Simulation summary

formula	system	method	remark	log10 of the uptake rate on Co(0001) over that on SiO2 (250 °C)
bare Co(0001) vs. a-SiO2 (4.1 OH/nm²)	initial uptake of MoCl5 after the inhibitor (dimethylamino)trimethylsilane (100 Pa; a layer with a one-molecule gap in each cell wherever it stays), partial pressure of the precursor: 10 Pa	transition-state theory on optB88-vdW//r2SCAN+rVV10 (no better than guessing on published processes)	r2SCAN+rVV10 missed its lab check on sticking probabilities; first steps on ideal surfaces, not a film's selectivity; one patch of a glass that a learned potential made; the slab has a lower form; this approach missed its lab check on selectivity; uptake on Co(0001) is rough	5.6